Simulation summary

short-circuited Mo(110)/Pca2_1-Hf0.5Zr0.5O2(001)/Mo(110) heterostructure, 8 cation planes thick, ordered alloy, bcc Mo strained to fit the film, abrupt single-domain model, polarization counted from cubic fluorite, with 1/2 O added and 1/2 H added for each outermost cation at its top interface, polarized away from the top interface, planes counted from the interface that the polarization points away from
functional: r2SCAN+rVV10
remark: not checked against measurements
Bader charge averaged over the cations in cation plane 1: 2.63 e
Bader charge averaged over the cations in cation plane 2: 2.67 e
Bader charge averaged over the cations in cation plane 3: 2.67 e
Bader charge averaged over the cations in cation plane 4: 2.67 e
Bader charge averaged over the cations in cation plane 5: 2.67 e
Bader charge averaged over the cations in cation plane 6: 2.67 e